Computed values

## willemite (Zn2SiO4)
r2SCAN meta-GGA results
calculated least direct gap: 3.49 eV
experiment: band gap = 5.4 eV (willemite)

## orthorhombic KSiTe2 (Fmm2)
HSE06 hybrid DFT results
calculated least direct gap: 2.25 eV
calculated band gap with spin-orbit coupling: 1.99 eV